First-principles data

## AuBiH4 (Cmmm), at 3 GPa
LDA (VWN) results
D(E) averaged from about 0.2 eV below to about 0.2 eV above EF: 0.218 states/eV per atom

## Ru2B3 (P6_3/mmc)
GGA-PBEsol results
D(E) averaged from about 0.2 eV below to about 0.2 eV above EF: 0.204 states/eV per atom